Simulation summary

Hf2Sn3S2Se8 (P3m1), +3% biaxial strain in the (0001) plane / rev-vdW-DF2 / strain-induced change in total energy 16.51 meV atom⁻¹ / mean biaxial stress (tension positive) 3.364 GPa
AlTi4N3 (P63/mmc, hexagonal), +3.6% [1-100]/[11-20] shear strain / r2SCAN / strain-induced change in total energy 6.968 meV atom⁻¹ / shearing stress (τ) 5.573 GPa
Mg4Ge3Se5Te2 (R3m, rhombohedral), biaxial ε∥ = -2%, (0001) plane / MACE-MPA-0 (machine-learned potential) / strain-induced change in total energy 5.784 meV atom⁻¹ / mean biaxial stress (tension positive) -2.008 GPa
cubic InN, +4.5% [110]/[001] shear strain / MACE-MPA-0 (machine-learned potential) / strain-induced change in total energy 7.021 meV atom⁻¹ / shearing stress (τ) 3.091 GPa
ordered Y2Se0.5Te2.5 (C2/m, monoclinic), biaxial ε∥ = +2.4%, (010) plane / r2SCAN / strain-induced change in total energy 8.379 meV atom⁻¹ / mean biaxial stress (tension positive) 1.584 GPa
In2Ag2Au7 (C2/m, monoclinic), -0.5% uniaxial strain parallel to [001] / MACE-MPA-0 (machine-learned potential) / strain-induced change in total energy 0.068 meV atom⁻¹ / applied uniaxial stress (σ > 0 for tension) -0.218 GPa
Bi2Ba2O7 (C2/m, monoclinic), (010)-plane biaxial strain: -3.6%, cell clamped out of plane / PBEsol / strain-induced change in total energy 25.58 meV atom⁻¹ / mean biaxial stress (tension positive) -5.400 GPa
GeF4 (C2/c), +3% biaxial strain in the (010) plane / r2SCAN+D3(BJ) / strain-induced change in total energy 1.756 meV atom⁻¹ / mean biaxial stress (tension positive) 0.613 GPa